{"formula": "lead palladium oxide", "sg": "Imma, no. 74", "xc": "DFT-r2SCAN", "bulk modulus [GPa]": 96}
{"formula": "AgIn3As2Se2", "sg": "P-4m2, no. 115", "xc": "r2SCAN+rVV10", "bulk modulus [GPa]": 56}